Ba2Cu3O4Cl2 [I4/mmm], +2.25% shear strain between [001] and [100] by DFT-LDA -> average distance from each atom to its closest neighbor 2.252 angstrom, shortest O–neighbor distance in the first coordination shell 1.868 angstrom, longest O bond length in the first coordination shell 1.913 angstrom
tin magnesium oxide (SnMgO2) [Aem2, No. 39] by DFT-LDA -> calculated minimum vertical band gap 1.690 eV
tetragonal YC2, (100) biaxial strain, ε = +2% by DFT (PBE) -> cell parameter along the c axis 6.315 angstrom, density 4.354 g cm⁻³, average distance from each atom to its closest neighbor 1.706 angstrom, shortest C–neighbor distance in the first coordination shell 1.306 angstrom, longest C bond length in the first coordination shell 1.306 angstrom, ε_zz (z normal to the (100) plane) -1.123 %; vs measured: unstrained YC2 (I4/mmm): density 4.58 g/cm³ (X-ray density); unstrained YC2 (tetragonal, I4/mmm): a = 3.663, c = 6.171 Å
thortveitite (Sc2Si2O7) [C2/m, No. 12], (001) biaxial strain, ε = +2% by PET-OMat-S+D3(BJ) (machine-learned potential) -> E_strained − E_unstrained 6.428 meV/atom, avg. in-plane stress (+ = tension) 4.350 GPa
potassium sodium lithium selenide (KNaLi2Se2) [P4mm, No. 99], (001) biaxial strain, ε = +2% by PBE0@PBE -> calculated minimum vertical band gap 3.699 eV
cobalt nickel silicide (CoNiSi4) [P4/mmm, No. 123], under uniaxial strain of -2.4% in the [100] direction, other dimensions fixed by DFT (PBE) -> density of electronic states g(E) within roughly 0.2 eV on either side of the Fermi level 0.175 states/eV per atom
tantalum tungsten carbide (Ta3W3C5) [Cm, No. 8], fixed Hf3W3C5 cell by DFT (PBEsol) -> density of electronic states g(E) within roughly 0.4 eV on either side of the Fermi level 0.392 states/eV per atom
gallium antimonide (GaSb) [F-43m, No. 216], fixed InSb cell by MACE-MPA-0 (machine-learned potential) -> K_0 14 GPa; vs measured: unstrained GaSb (zincblende, F-43m): bulk modulus 56.3 GPa